Formula  Space group  System  Method  Remark  Substitutional energy [eV]
InAl4Te7  Pmn21  Pb substituting for Al (site 2 of 2), 1 in 16  PBEsol  -  0.45
GeS₂  P4₂/nmc  vanadium substituting for germanium, 1 out of 8  vdW-DF-cx  -  -1.11
ScNb₂Al  P4/mmm  zirconium substituting for scandium (Zr_Sc), 1 out of 8  BEEF-vdW  doubtful: it includes the strain energy of another functional's geometry  -0.09
Ti₄Co₇Ge₆  Im3̄m  hafnium substituting for titanium (Hf_Ti), 1 out of 8  r²SCAN  doubtful: it includes the strain energy of another functional's geometry  -0.31
TeO2  C2/c  V substituting for Te, 1 in 8  HSE06  doubtful: it includes the strain energy of another functional's geometry  -3.68
Ca2Cr2O5  Cm  Mg substituting for Cr (4-fold site), 1 in 8  r²SCAN  not the ground state  -2.05
HfCo₄As₂  P4₂/mnm  gallium substituting for arsenic (Ga_As), 1 out of 8  MACE-MPA-0 (machine-learned potential)  -  0.48
CrTa2NbC4  R3m  Mn substituting for Nb, 1 in 4  HSE06  doubtful: it includes the strain energy of another functional's geometry  2.79
Sc₃In₃AlN₇  R3m  titanium substituting for scandium (Ti_Sc) (site 1 of 3), 1 out of 9  r²SCAN  -  1.01
Ga₃N₂P  Imm2  silicon substituting for phosphorus (Si_P), 1 out of 5  PET-MAD-S 1.6+D3(BJ) (machine-learned potential)  -  1.51
Ca₂Nb₂O₇  Fd3̄m  potassium substituting for calcium (K_Ca), 1 out of 8  SevenNet-l3i5 (machine-learned potential)  -  4.33
HfZr₄CN₄  I4mm  lead substituting for zirconium (Pb_Zr) (site 3 of 4), 1 out of 20  PBEsol  -  7.14
Cs2AgAuTe2  P-6m2  Sr substituting for Cs, 1 in 8  HSE06  doubtful: it includes the strain energy of another functional's geometry  0.28
Au2CuIn2Sn  P-4m2  Al substituting for In (4-fold site), 1 in 8  HSE06  doubtful: it includes the strain energy of another functional's geometry  -0.19
Ti2GaN  P63/mmc  Nb substituting for Ga, 1 in 8  optPBE-vdW  doubtful: it includes the strain energy of another functional's geometry  1.40
Mo₂GaC MAX phase  -  chlorine substituting for carbon (Cl_C), 1 out of 8  vdW-DF-cx  doubtful: it includes the strain energy of another functional's geometry  2.95
Cd2SeTe  P3m1  Zn substituting for Cd (next to 1 Se and 3 Te), 1 in 16  BLYP  doubtful: it includes the strain energy of another functional's geometry  -0.03
In₃GaPAs₃  P3m1  tellurium substituting for arsenic (Te_As) (next to 3 Ga and 1 In), 1 out of 12  r²SCAN  doubtful  0.56
half-Heusler LiAlSi  -  antimony substituting for silicon (Sb_Si), 1 out of 16  r²SCAN  -  0.35
Nb₃V₂C₂N₃  P3m1  molybdenum substituting for niobium (Mo_Nb) (site 1 of 3), 1 out of 12  HSE06  -  0.24
ScRuGa₃  Pm3̄m  zinc substituting for gallium (Zn_Ga) (14-fold site), 1 out of 18  HSE06  doubtful  0.28
La₇Zr  Fm3̄m  lutetium substituting for lanthanum (Lu_La) (next to 12 La), 1 out of 28  HSE06  doubtful  0.07
V₂W  I4/mmm  chromium substituting for vanadium (Cr_V), 1 out of 18  PET-OMat-S (machine-learned potential)  -  -0.01
LuCuAs2  P4/nmm  Mn substituting for Cu, 1 in 8  HSE06  doubtful  -0.45